DFT results

α-Al2O3, pair made of a C substitutional on Al and an Al monovacancy, charge -1, spin 1/2, about C1 symmetry, nucleus: Al with 6 O at 1.84 to 1.98 Å, 1.87 Å from the atom with the most spin | r²SCAN on HSE06 geometries | quadrupole coupling eQVzz/h of ²⁷Al -1.72 MHz | net spin on the atom (in its Voronoi cell) -0.005 electrons